Crystal  Space group  Functional  Result
Pb3GeSe8  P2/m  rVV10  ΔH_f -0.11 eV per atom
Mo3SnS7Te  P3m1  rVV10  mean atomic volume 20.5 Å³ per atom